Simulation summary

compound	case	functional	remark	result
α-cristobalite SiO2(101) with 4.9 Q3 silanols per nm²	etch step (*O)3SiF + HF(g) + HF(g) → (*O)2SiF2 + *OH + HF(g) (HF breaking the Si-O back bond, with a second HF as the proton's relay), 1.63 nm² slab cell	transition-state theory on r2SCAN+rVV10	this method missed its lab check on barriers	log10 of the rate constant (s⁻¹) from the adsorbed state at 25 °C -10.9; log10 of the rate constant (s⁻¹) from the adsorbed state at 250 °C -1.1; log10 of the rate constant (s⁻¹) from the adsorbed state at 600 °C 4.1
clean TiN(100)	reaction CoCp2 → Co(C5H5)* + C5H5* (dissociative adsorption), in-plane supercell area 1.16 nm²	transition-state theory on rev-vdW-DF2//r2SCAN+rVV10	r2SCAN+rVV10 missed its lab check on barriers; its electronic state is in doubt	log10 of the rate constant in s⁻¹ from the adsorbed state at 100 °C 1.5; log10 of the rate constant in s⁻¹ from the adsorbed state at 200 °C 3.9; log10 of the rate constant in s⁻¹ from the adsorbed state at 300 °C 5.5; log10 of the rate constant in s⁻¹ from the adsorbed state at 400 °C 6.6